Formula  Space group  Case  Theory  Remark  Result
amorphous indium zinc oxide with an atomic In:Zn ratio of 2:1  -  In atom (bonded to 5 O at 2.06 to 2.28 Å), defect-free, quenched sample 4  r2SCAN with semicore states  such values missed their lab check, which had only other elements; a learned potential made the glass; the sign means little, as η is near 1  QCC C_Q for In-115 -215 MHz
supported Fe_4 cluster on NH2- and NH-covered β-Si3N4(10-10) (4.5 and 4.5 per nm², respectively)  -  unreacted with the surface  HSE06+D3(BJ)//r2SCAN+rVV10  the same calculation in r2SCAN+rVV10 missed its lab check; an atom lies within the surface; rests on an intact structure that is metastable against reacting with the surface; the flat form may be barely stable, or a saddle; the flat form isn't level  E(heaped or upright) − E(flat-lying) -0.35 eV
Ni(C2H4)Cl/Ni(111)  -  -  optB88-vdW//rev-vdW-DF2  the same calculation in rev-vdW-DF2 missed its lab check  reaction energy to form it from solid nickel and gaseous CH4, HCl and H2 0.59 eV
monoclinic Ga2O3  -  Cl–Ca complex (Cl_O–Ca_Ga), charge +2, spin 1, on the Ga site with 4 O at a mean 1.84 Å and the O site with 3 Ga at a mean 1.91 Å, about C1 symmetry, nucleus: Cl with 2 Ga at 2.36 Å and 1 Ca at 2.60 Å, part of the defect, 3.13 Å from the atom with the most spin  HSE06  the isotropic part lacks core polarization; in a test radical the isotropic part was over 25% off the all-electron value  ³⁵Cl principal hyperfine coupling constant of smallest magnitude -0.28 MHz; ³⁵Cl HFC tensor principal component (intermediate in magnitude) -0.93 MHz; ³⁵Cl HFC tensor principal component (largest in magnitude) 1.68 MHz
amorphous indium gallium zinc oxide with an atomic ratio of In:Ga:Zn = 1:3:6  -  In atom (with a share of the trapped electrons; neighbours O at 2.14, 2.18 and 2.23 Å; nearest metal Ga at 2.65 Å; 2.83 Å from the defect) at interstitial H (charge -1; as a hydroxyl; nearest metals Zn at 2.6 Å, Zn at 2.6 Å, Zn at 2.6 Å, Ga at 2.7 Å and Zn at 2.7 Å)  HSE06 ΔSCF on r2SCAN geometries  not checked against measurements; a learned potential made the glass; metals trap two of the electrons, and in HSE06 such forms are almost never as stable as charge +1; includes a lasting rearrangement of the glass; without the cell's charged background, about 0.2 eV higher per unit of positive charge  indium 3d core-level binding energy minus its mean value in the film without defects -0.21 eV
aqueous cleavage of the Si-O bond of Si(OH)3-OB(OH)3⁻ (a cluster model of borosilicate glass) by H3PO4 with H3O⁺  -  3 further explicit waters, etchant at 1 mol/L, its parts already together, associative path  LC-ωPBE-D3(BJ)/SMD//B3LYP-D4  this method missed its lab check; the change with temperature is unreliable  base-10 logarithm of the per-bond Eyring rate in s⁻¹ at 80 °C and a pre-associated etchant concentration of 1 mol L⁻¹ 4.1; base-10 logarithm of the per-bond Eyring rate in s⁻¹ at 160 °C and a pre-associated etchant concentration of 1 mol L⁻¹ 5.6
zinc-blende AlAs  F-43m  Ti on Al's site, in its lowest form at each charge  HSE06  not checked against measurements  lowest principal elastic dipole moment at charge 0 (positive sign: defect expands the lattice) 2.3 eV; second-largest principal component of the elastic dipole tensor for charge state 0 (positive if the defect expands the lattice) 2.3 eV; largest eigenvalue of the defect force-dipole tensor at charge 0 (positive when the defect expands the lattice) 3.7 eV
amorphous indium gallium zinc oxide with an atomic ratio of In:Ga:Zn = 1:4:1  -  O atom (bonded to 3 Ga; 3.13 Å from the defect) at an O vacancy (charge 0; the missing O was bonded to 1 In and 2 Ga; nearest metals Ga at 1.8 Å, In at 1.8 Å, Ga at 2.6 Å, Ga at 3.3 Å and Ga at 3.3 Å)  HSE06 on r2SCAN geometries  such values missed their lab check; a learned potential made the glass  ¹⁷O quadrupolar coupling constant C_Q 3.88 MHz
the reaction Ru(C6H6)(chd)* → Ru(cyclo[CCHCHCHCHCH])(chd)* + H* on Al-terminated RuAl(100) precovered with 16.1 H per nm²  -  1.61 nm² cell, chd: 1,3-cyclohexadiene  harmonic transition-state theory on RPBE//rev-vdW-DF2  the barrier may be too high, as the path starts above the reactants' lowest state; any barrier to entering the layer is left out; may be too fast, as any rise to the separated fragments isn't counted  log10 of the reactive sticking probability at 300 °C, assuming no blocking by the layer -15.0
bare Si0.5Ge0.5(100), with buckled dimers (p(2×2))  -  one impact of a neutral 35 eV Ar atom, incident along the normal, aimed at a point 0.1 Å from the highest Si atom, on a line that passes 0.10 Å from Si 0.9 Å below the top and 1.97 Å from Ge 3.1 Å below the top, slab at 0 K, depths below the host's highest atom, negative above it  r2SCAN molecular dynamics  one trajectory, not a mean  net potential-energy increase ΔEp after 1 fs -0.02 eV; net potential-energy increase ΔEp after 6 fs 0.08 eV; net potential-energy increase ΔEp after 11 fs 0.63 eV; net potential-energy increase ΔEp after 16.1 fs 2.82 eV; net potential-energy increase ΔEp after 21.7 fs 14.19 eV; net potential-energy increase ΔEp after 23 fs 16.82 eV
gas-phase dissociative ionization e⁻ + AsMe2(OSiMe3) → AsMe2⁺ + OSiMe3 + 2 e⁻  -  -  CCSD(T)//ωB97X-D3(BJ)  not checked against measurements  thermodynamic threshold (T = 0 K) 11.73 eV
Cu  Fm-3m  randomly placed Ta atoms on Cu sites, 5.8 per 100 lattice sites, atoms at rest, averaged over directions  r2SCAN + Kubo-Greenwood on PBEsol geometries  -  residual electrical resistivity 85.2 μΩ-cm; residual resistivity per unit defect concentration 15 μΩ cm per % of sites